Calculations on a shorted capacitor of wurtzite Al0.67Sc0.33N (0001) between Ti-ended TiN(111) electrodes (8 cation planes thick, ordered alloy with zigzag chains of the rarer cation, rock-salt TiN strained to fit the film, abrupt single-domain model, with 1/3 N removed and 1/3 O added for each outermost cation at its top interface, polarized toward the top interface) with r2SCAN+rVV10 (remark: not checked against measurements; the electrode is strained by up to 5.6%) yield an out-of-plane internal field E_int in the film (positive if parallel to the polarization) of 0.9 MV/cm.

With LDA on r2SCAN+rVV10 geometries, we obtain for a shorted metal-ferroelectric-metal structure of Pca2_1 HfO2(001) with Ti-terminated TiN(111) as top and bottom electrodes (8 cation planes thick, rock-salt TiN strained to fit the film, abrupt single-domain model, polarization counted from cubic fluorite, with 1/2 O added for each outermost cation at its top interface, polarized away from the top interface) (remark: not checked against measurements) an out-of-plane internal field E_int in the film (positive if parallel to the polarization) of 1.8 MV/cm.

With TASK on r2SCAN+rVV10 geometries, we obtain for a short-circuited IrAl/PbZr0.5Ti0.5O3/IrAl (001) heterostructure with Ir-terminated IrAl and with PbZr0.5Ti0.5O3 in the tetragonal P4mm phase (17 cation planes thick, ending in (Zr,Ti)O2, ordered alloy, CsCl-type IrAl strained to fit the film, abrupt single-domain model) (remark: not checked against measurements; the electrode is strained by up to 5.7%; sensitive to the k-mesh; carriers spilled into the film in r2SCAN+rVV10, so barriers and fields reflect a pinned band edge, not the interface) an out-of-plane internal field E_int in the film (positive if parallel to the polarization) of -4.7 MV/cm.

Calculations on a T-phase (P4mm) BaTiO3 (001) layer between two grounded Pt (001) contacts (17 cation planes thick, ending in TiO2, fcc Pt strained to fit the film, abrupt single-domain model, with Al in place of all the outermost cations at its top interface, polarized toward the top interface, reached by spontaneous reversal from the opposite polarity) with LDA on r2SCAN+rVV10 geometries (remark: not checked against measurements; carriers spilled into the film in r2SCAN+rVV10, so barriers and fields reflect a pinned band edge, not the interface) yield an out-of-plane internal field E_int in the film (positive if parallel to the polarization) of -1.3 MV/cm.

With LDA on r2SCAN+rVV10 geometries, we obtain for a shorted capacitor of polar (Pca21) Hf0.5Zr0.5O2 (111) between Ru(0001) electrodes (6 cation planes thick, ordered alloy, hcp Ru strained to fit the film, abrupt single-domain model, polarization counted from cubic fluorite, with Mg in place of all the outermost cations and 1 O removed for each outermost cation at its top interface, polarized toward the top interface) (remark: not checked against measurements) an out-of-plane internal field E_int in the film (positive if parallel to the polarization) of 3.5 MV/cm.

With r2SCAN+rVV10, we obtain for a shorted capacitor of tetragonal (P4mm) PbZr0.5Ti0.5O3 (001) between Au(001) electrodes (16 cation planes thick, ending in (Zr,Ti)O2 below and PbO above, ordered alloy, fcc Au strained to fit the film, abrupt single-domain model, polarized toward the top interface) (remark: not checked against measurements; sensitive to the k-mesh) an out-of-plane internal field E_int in the film (positive if parallel to the polarization) of -3.5 MV/cm.

Calculations on a polar orthorhombic Hf0.5Zr0.5O2(001) thin film (space group Pca2_1) with rhodium (001) top and bottom electrodes shorted together (t_FE = 8 cation layers, ordered alloy, Rh (FCC) strained to match the FE, single domain, abrupt metal/FE interfaces, P = 0 for cubic fluorite) with LDA on r2SCAN+rVV10 geometries (remark: not checked against measurements; the electrode is strained by up to 6.2%; an electrode reconstructed) yield an out-of-plane internal field E_int in the film (positive if parallel to the polarization) of 3.7 MV/cm.

With LDA on r2SCAN+rVV10 geometries, we obtain for a wurtzite AlN(0001) capacitor with short-circuited Pt(111) electrodes (8 cation planes thick, fcc Pt strained to fit the film, abrupt single-domain model, with 1/3 N removed and 1/3 O added for each outermost cation at its top interface, polarized toward the top interface) (remark: not checked against measurements; an electrode reconstructed) an out-of-plane internal field E_int in the film (positive if parallel to the polarization) of -4.4 MV/cm.

Calculations on a polar Pca2_1 ZrO2(111) slab between the (0001) faces of two ruthenium electrodes shorted together (6 cation planes thick, hcp Ru strained to fit the film, abrupt single-domain model, polarization counted from cubic fluorite, with 1 O removed for each outermost cation at its top interface, polarized toward the top interface) with LDA on r2SCAN+rVV10 geometries (remark: not checked against measurements) yield an out-of-plane internal field E_int in the film (positive if parallel to the polarization) of -1.8 MV/cm.

With LDA on r2SCAN+rVV10 geometries, we obtain for a wurtzite Al0.67Sc0.33N(0001) capacitor with short-circuited Mo(110) electrodes (8 cation planes thick, ordered alloy with zigzag chains of the rarer cation, bcc Mo strained to fit the film, abrupt single-domain model, with 1/3 H added for each outermost cation at its top interface, polarized toward the top interface) (remark: not checked against measurements) an out-of-plane internal field E_int in the film (positive if parallel to the polarization) of 1.6 MV/cm.

Calculations on a polar orthorhombic Hf0.5Zr0.5O2(111) thin film (space group Pca2_1) with platinum (111) top and bottom electrodes shorted together (6 cation planes thick, ordered alloy, fcc Pt strained to fit the film, abrupt single-domain model, polarization counted from cubic fluorite, with Ta in place of all the outermost cations and 1/2 O added for each outermost cation at its top interface, polarized away from the top interface) with LDA on r2SCAN+rVV10 geometries (remark: not checked against measurements; an electrode reconstructed) yield an out-of-plane internal field E_int in the film (positive if parallel to the polarization) of 3.1 MV/cm.

With PBEsol on r2SCAN+rVV10 geometries, we obtain for a shorted metal/ferroelectric/metal capacitor with a tetragonal BaTiO3 (001) film (space group P4mm) between a SrO-ended SrRuO3(001) bottom contact and a Pt(001) top contact (17-cation-plane film with TiO2 terminations, cubic-perovskite SrRuO3 and fcc Pt matched to the film in-plane lattice, sharp interfaces, single domain, P pointing toward the bottom interface after spontaneously switching from the opposite state) (remark: not checked against measurements; sensitive to spin; a band edge is near the Fermi level in r2SCAN+rVV10, so carriers may spill into the film) an out-of-plane internal field E_int in the film (positive if parallel to the polarization) of -0.8 MV/cm.